First-principles data

GGA-PBEsol run on anatase-phase TiO2/HfO2 superlattice with (001) interfaces, alternating layers 2 and 1 cation planes thick, no external stress, C2/c structure, ideal anatase setting with a ≤ b (remark: not checked against measurements) finished: a-axis length = 3.861 Å, lattice constant b = 3.861 Å, length of lattice vector c = 9.842 Å, Vf.u. = 36.68 Å^3, greatest deviation of any interaxial angle from 90° = 0.1 °
rev-vdW-DF2 run on clean Mo(110) single-crystal surface, ordered monolayer of the carboxylic acid C8H8O2 (R-COOH → RCOO* + ½ H2, R = benzyl), Γ = 3.58 molecules nm⁻², 1/cell (remark: this kind of calculation missed its lab check; such changes were mostly too negative; a carboxylate has bent over, and binds through its carbon too) finished: ΔΦ = -0.75 eV
r²SCAN run on periclase (magnesia), B_Mg-N_O complex, charge 0, Cs symmetry, local vibrational mode: the 3rd highest of 4 (remark: its lab check passed, but had no case like this) finished: harmonic vibrational frequency = 817 cm-1, localised-mode wavenumber in the harmonic approximation for ¹⁵N rather than ¹⁴N on the defect's N site = 809 cm-1, harmonic LVM frequency for ¹⁰B instead of ¹¹B at the defect B site = 822 cm-1
rev-vdW-DF2 run on B interstitial inside the layer of free-standing monolayer 1T-PtSe2 (remark: not checked against measurements) finished: neutral-defect formation energy with μ_B from α-B = 1.24 eV
r2SCAN+rVV10 on rescaled r2SCAN geometries run on trimolybdenum silicide (space group Pm-3n), C_i center, energetically preferred site, surrounded by 1 Si and 1 Mo, C chemical potential from diamond (remark: not checked against measurements) finished: solution energy without ZPE correction = 3.64 eV
LAK ΔSCF on r2SCAN geometries run on a-InGaZnO4, O atom (neighbours Ga at 1.85 Å (which has 4 O), Zn at 1.99 Å (4 O), Zn at 2.00 Å (4 O), In at 2.44 Å (5 O); 1.94 Å from the defect) at an O vacancy (charge +2; the missing O was bonded to 1 In and 2 Zn; nearest metals Zn at 2.0 Å, In at 2.2 Å, Zn at 2.4 Å, Ga at 2.7 Å and Ga at 2.7 Å) (remark: not checked against measurements; a learned potential made the glass; without the cell's charged background, about 0.2 eV higher per unit of positive charge) finished: ΔEB(O 1s) with respect to the pristine-film O average = 0.63 eV
HSE run on hexagonal La2O3 (space group P-3m1), Al on La's site next to interstitial H, charge 0, spin 1/2, about C1 symmetry (remark: this charge is never the stable one; the cell is far too small for this state) finished: spin population summed over all Al atoms = 0.00 electrons, spin population summed over all H atoms = 0.00 electrons, spin population summed over all La atoms = 0.55 electrons, spin population summed over all O atoms = 0.45 electrons
RPBE//r2SCAN+rVV10 run on hydroxylated bixbyite Y2O3(111) with a bridging OH coverage of 3.1 per nm², in which 3.1 OH per nm² have been replaced by Br, reaction OH(surface) + 1/2 Br2(g) → Br(surface) + 1/2 O2(g) + 1/2 H2(g), 1.94 nm² surface cell (remark: not checked against measurements) finished: average ΔE of reaction over the coverage range from zero to the present coverage = 1.32 eV
r²SCAN run on amorphous indium gallium oxide with an atomic In:Ga ratio of 1:5, Ga atom (bonded to 4 O; 3.78 Å from the defect) at an O vacancy holding one H (charge -1; as H on metal; the missing O was bonded to 1 In and 2 Ga; nearest metals In at 1.8 Å, Ga at 2.0 Å, Ga at 2.2 Å, Ga at 3.3 Å and Ga at 3.5 Å) (remark: not checked against measurements; a learned potential made the glass; metals trap two of the electrons, and in HSE06 such forms are almost never as stable as charge +1; without the cell's charged background, about 0.2 eV higher per unit of positive charge; with the core hole its sign may differ) finished: initial-state Ga 1s core-level binding energy shift relative to the Ga average in the defect-free film = 0.25 eV, defect-induced initial-state shift in the Ga 1s binding energy of the same atom = 0.18 eV
LDA on PBEsol geometries run on osmium monosilicide (space group Pm-3m), anti-site disordering, long-range order parameter S = 0.75 (S = 1 fully ordered, S = 0 fully random), ferromagnetic starting moments (remark: the lattice partly rebuilt itself on relaxing; relaxed without spin) finished: site-averaged absolute magnetic moment = 0.00 μ_B, maximum absolute atomic magnetic moment = 0.00 μ_B
LDA on r2SCAN+rVV10 geometries run on a free-standing (-111) film of 6 cation layers cut from monoclinic (P21/c) Hf0.5Zr0.5O2, Hf and Zr in alternate planes, 2×1 cell, bare, doped with 2 Y for Hf and 1 O vacancy per 88 Å² cell, dopants in the outermost cation layer (remark: not checked against measurements) finished: solution energy relative to bixbyite Y2O3 and monoclinic HfO2 = -0.488 eV per Y, ΔE_vac(doped) − ΔE_vac(undoped) with ΔE_vac taken as dopant-side face minus far face = -0.51 eV
binary-encounter-Bethe (BEB) theory on G0W0 levels//ωB97X-D3(BJ) run on gaseous SbCl3(SMe2), name: trichloro(dimethyl sulfide)antimony (remark: this method missed its lab check) finished: total electron ionization (EI) cross-section maximum = 25.5 Å²
r²SCAN run on an O vacancy holding one H in amorphous In-Si oxide (In:Si = 5:1), charge 0, with H bonded to In at 1.80 Å, In at 2.27 Å, and 2.66 Å from the nearest O (remark: a learned potential made the glass) finished: Bader charge of H = -0.42 e
r2SCAN ΔSCF on HSE06 geometries run on a-Al2O3-coated a-SiO2, O atom (bonded to 1 H at 1.01 Å and 2 Al at 1.75 to 1.85 Å; bonded to the added H; 2.3 Å into the amorphous Al2O3 from the interface) at an O vacancy with added 2 H (charge +4; 2.0 Å into the amorphous Al2O3 from the interface) in a stack (remark: atoms' shifts narrowly missed their lab check; one small model of the interface; includes a wider rearrangement of the stack; an unsure alignment; atoms move off their sites; the passivant doesn't stay bonded at the defect) finished: ΔBE(O 1s) vs. the interior mean of defect-free amorphous Al2O3 = 3.41 eV
GGA-PBEsol run on α-cristobalite SiO2(101) with 4.9 single silanols per nm², band of the bend of OH bonded to Si (mixed with the Si-O stretch of OH bonded to Si; motion of the slab's own bonds; the higher in wavenumber of 2 such; one mode per cell) at the reacting site before the step O-MoCl4* + BEt3 → O-MoEtCl3* + BEt2Cl (earlier: MoCl5 binds at O-H and loses Cl as HCl), 1.6 nm² cell (remark: not checked against measurements) finished: IR intensity per cell from the dynamic dipole normal to the surface = 16 km/mol
GGA-PBEsol run on 2H-MoS2 (space group P63/mmc), N on S's site next to Ti on Mo's site, 2H polytype, at the measured lattice, charge -1, Cs symmetry, local vibrational mode: the highest of 5 finished: harmonic vibrational frequency = 612 cm-1